When tetragonal Al₄Ni₂PtCo (I4mm) is calculated with RPA@r²SCAN (remark: doubtful: it includes the strain energy of another functional's geometry), the formation enthalpy is -0.66 eV per atom. We ran SOGGA11 on tetragonal Al₆ScMg (P4/mmm) and found that its formation enthalpy is -0.21 eV per atom. We ran SOGGA on monoclinic NbAlSr₂O₆ (C2/m) and found that its formation enthalpy is -3.08 eV per atom. When triclinic C₆H₄F₄Br₂N₂ (P1̄) is calculated with r²SCAN+D3(BJ), the formation enthalpy is -0.53 eV per atom.